First-principles data

Ga33Co34Hf3 (space group P4/m) by DFT-r2SCAN → ΔHf -0.2 eV/atom